{"compound": "copper sulfate (CuSO₄)", "space_group": "No. 216", "experimental value": "CuSO4 (Pnma): formation enthalpy = -1.3298 eV/atom (298 K, anhydrous crystalline)", "method": "GGA-PBE", "formation energy from the elements [eV atom⁻¹]": -0.90}